Computed values

| crystal | space group | case | theory | remark | result |
|---|---|---|---|---|---|
| Mo$_{2}$P$_{3}$ | P-6m2 | - | AM05 | - | density of states within about 0.4 eV of the Fermi level 0.216 states/eV per atom |
| Ni$_{2}$AuSn | I4/mmm | indium substituting for tin, 1 of 8 replaced | SG4 | - | density of states within about 0.4 eV of the Fermi level 0.552 states/eV per atom |
| Sr$_{2}$CaZn$_{3}$Sn$_{4}$ | C222 | lanthanum substituting for strontium, 1 of 6 replaced | optPBE-vdW | - | density of states within about 0.4 eV of the Fermi level 0.285 states/eV per atom |
| Sc$_{4}$AuAg$_{2}$In | R-3m | neutral silver vacancy defect, 32 atoms/cell | PBEsol | - | density of states within about 0.4 eV of the Fermi level 0.931 states/eV per atom |
| Co$_{3}$Ni$_{3}$Cu | R3m | - | PBEsol | - | density of states within about 0.4 eV of the Fermi level 1.098 states/eV per atom; spin polarisation near the Fermi level -59.20 %; largest spin moment on one atom 1.716 μB |
| Ca2CoO6W | Fm-3m | - | PBEsol | doubtful: the cell isn't fully relaxed | density of states within about 0.4 eV of the Fermi level 0.283 states/eV per atom; spin polarisation near the Fermi level 24.59 %; largest spin moment on one atom 0.969 μB |
| Nb$_{4}$Mo$_{3}$Cr | P4/mmm | - | optB88-vdW | - | density of states within about 0.4 eV of the Fermi level 0.796 states/eV per atom |
| MgAg3Ga3 | R-3 | - | r²SCAN | - | density of states within about 0.4 eV of the Fermi level 0.230 states/eV per atom |